Calculated properties

We ran OFR2 on a (110) slab of SrAu2Ge2 in P4/nmm (8.9 Å film) and found that its E_vac − EF is 3.84 eV.